DFT results

We ran PBE+D3(BJ) on VPtSe4 (P2/m) (fixed VPtS4 cell) and found that its calculated band-gap energy is 0.00 eV.